Calculated properties

## Zr in siliceous CHA zeolite containing 1 Ge
r2SCAN-D4 results
−ΔE_ads(H2O): 89.9 kJ/mol
−ΔE_ads(CH3CN): 109 kJ/mol
ρ: 1.72 g/cm³
diameter of the largest sphere that can pass through the pores: 3.5 Å